Relaxed structures from a DFT study of the reaction SiH4* → SiH3* + H* on Si-terminated tetragonal MoSi2(112) precovered with 6.5 I per nm²

They can include metastable forms and reference structures, such as a clean host or a free molecule. Learned potentials proposed many of the starting structures, and made any amorphous part.

A slab (I8Mo24Si60), relaxed in rev-vdW-DF2 with the first 48 atoms held:
92
Lattice="12.8556 0 0 -3.222 9.6417 0 0 0 27.5" pbc="T T F"
Si 3.178 3.18 6
Si 9.606 3.18 6
Si -0.039 6.394 6
Si 6.389 6.394 6
Si 3.172 9.608 6
Si 9.6 9.608 6
Si 5.609 2.397 6.673
Si 12.036 2.397 6.673
Si 2.392 5.611 6.673
Si 8.82 5.611 6.673
Si -0.825 8.825 6.673
Si 5.603 8.825 6.673
Mo 1.581 1.583 7.321
Mo 8.009 1.583 7.321
Mo 4.793 4.797 7.321
Mo 11.22 4.797 7.321
Mo 1.576 8.011 7.321
Mo 8.004 8.011 7.321
Si 3.982 0.769 7.968
Si 10.41 0.769 7.968
Si 0.765 3.983 7.968
Si 7.193 3.983 7.968
Si 3.977 7.197 7.968
Si 10.404 7.197 7.968
Si 3.196 3.199 8.641
Si 9.624 3.199 8.641
Si -0.02 6.413 8.641
Si 6.407 6.413 8.641
Si 3.191 9.627 8.641
Si 9.619 9.627 8.641
Mo 5.597 2.385 9.289
Mo 12.024 2.385 9.289
Mo 2.38 5.599 9.289
Mo 8.808 5.599 9.289
Mo -0.836 8.813 9.289
Mo 5.591 8.813 9.289
Si 1.57 1.571 9.937
Si 7.997 1.571 9.937
Si 4.781 4.785 9.937
Si 11.209 4.785 9.937
Si 1.564 7.999 9.937
Si 7.992 7.999 9.937
Si 4 0.787 10.609
Si 10.428 0.787 10.609
Si 0.784 4.001 10.609
Si 7.212 4.001 10.609
Si 3.995 7.215 10.609
Si 10.423 7.215 10.609
Mo 3.207 3.197 11.244
Mo 9.608 3.201 11.247
Mo -0.04 6.405 11.258
Mo 6.412 6.393 11.282
Mo 3.202 9.632 11.257
Mo 9.615 9.603 11.253
Si 5.609 2.399 11.873
Si 12.008 2.396 11.896
Si 2.412 5.606 11.855
Si 8.755 5.655 11.874
Si -0.834 8.821 11.867
Si 5.622 8.836 11.879
Si 8.046 1.621 12.608
Si -1.482 4.739 12.592
Si 1.599 1.568 12.73
Si 4.794 4.776 12.722
Si 1.582 7.996 12.732
Si 8.033 8.025 12.761
Mo 4.015 0.777 13.102
Mo 0.846 3.998 13.127
Mo 3.98 7.224 13.099
Mo 10.444 0.8 13.177
Mo -2.374 7.258 13.235
Mo 7.213 3.929 13.277
Si 3.219 3.129 13.835
Si 0.05 6.322 13.844
Si 6.281 6.637 13.826
Si 3.199 9.565 13.826
Si 9.65 9.571 13.817
Si 9.513 4.898 13.999
Si -0.401 2.207 14.489
Si 5.673 2.203 14.49
Si 9.344 2.629 14.54
Si 2.6 5.53 14.464
Si -0.435 8.697 14.456
Si 5.553 8.947 14.527
I 6.602 5.139 15.816
I 9.982 6.51 15.972
I 0.121 1.986 16.929
I 5.34 2.029 16.983
I 2.565 5.487 16.962
I -0.205 8.627 16.956
I 5.538 8.567 17.01
I 9.179 2.723 17.05
